DFT results

Compound	Space group	Case	Method	Remark	Result
low quartz (SiO2)	-	missing O atom (v_O), charge -1, spin 1/2, about C1 symmetry, nucleus: O with 2 Si at 1.61 Å, 3.88 Å from the atom with the most spin	HSE06	a lower, rearranged state exists	isotropic ¹⁷O HFCC -5.04 MHz; axial component of the ¹⁷O hyperfine tensor, (A∥ − A_iso)/2 -0.46 MHz; nuclear quadrupole coupling constant of ¹⁷O -5.56 MHz; electric field gradient asymmetry parameter 0.16; spin density integrated over the atom's Voronoi cell 0.013 electrons; integrated s spin density inside the atomic PAW sphere 0.001 electrons
monoclinic HfO2	P21/c	interstitial Mo, charge +2, spin 1, about Ci symmetry, nucleus: O with 4 Hf at 2.18 to 2.44 Å and 1 Mo at 2.37 Å, 2.37 Å from the atom with the most spin, mean of 2 alike	r2SCAN on HSE06 geometries	the ground state is unsure; in a test radical the isotropic part was over 25% off the all-electron value	isotropic ¹⁷O HFCC -0.16 MHz; axial component of the ¹⁷O hyperfine tensor, (A∥ − A_iso)/2 0.92 MHz